DFT results

TaNiCo4 in F-43m by PBEsol+SOC → net magnetization 0.63 μ_B/atom
CaAuGe in P63/mmc by HSE (remark: doubtful: it includes the strain energy of another functional's geometry) → heat of formation -0.63 eV/atom